Calculated properties

r2SCAN run on low-density a-InGaZnO4 (ρ = 4.75 g/cm³), In atom (bonded to 5 O at 2.08 to 2.20 Å), non-defective cell, melt-quench realization 1 (remark: such values missed their lab check, which had only other elements; a learned potential made the glass) finished: ¹¹⁵In NQCC (C_Q) = 233 MHz, asymmetry parameter of the nuclear quadrupole interaction = 0.83